Simulation summary

Q: What does r2SCAN-D4//ωB97X-D3(BJ) give for the gas-phase dissociative ionization e⁻ + EtC≡CEt → CH3CH2CCCH2CH2⁺ (rearranged) + H + 2 e⁻ (parent molecule: 3-hexyne)?
A: The thermodynamic threshold (T = 0 K) is 10.51 eV.

Q: What does r2SCAN-D4//ωB97X-D3(BJ) give for the gas-phase dissociative electron attachment e⁻ + Zr(NH2)3(NMe2) → Zr(NH2)2(NMe2) + NH2⁻ (remark: not checked against measurements)?
A: The thermodynamic threshold (T = 0 K) is 3.46 eV.